DFT results

| Crystal | Case | Theory | Isotropic ¹³C hyperfine coupling a [MHz] | Axial ¹³C hyperfine coupling b (A∥ = a + 2b) [MHz] | Net spin on the atom (in its Voronoi cell) [electrons] | Net s spin on the atom (in its PAW sphere) [electrons] | Net p spin on the atom (in its PAW sphere) [electrons] |
|---|---|---|---|---|---|---|---|
| 4H-silicon carbide | vacancy on the C sublattice adjacent to Al substituting for Si, 4H polytype, charge -2, spin 1/2, on the hexagonal site of Si and the quasi-cubic site of C, about Cs symmetry, nucleus: C with 4 Si at 1.85 to 1.90 Å, 1.9 Å from the atom with the most spin, mean of 2 alike | DFT-HSE06 | 5.74 | 1.65 | 0.015 | 0.001 | 0.005 |